Computed values

formula & symmetry & case & functional & mean dopant–neighbour distance over the 14 closest atoms [Å] & relative change in volume per atom [%] \\
\hline
Au5Zn4Al & P4/mmm & Ag substituting for Zn (next to 1 Al, 8 Au and 5 Zn), 1 in 16 & r2SCAN & 2.971 & 0.631 \\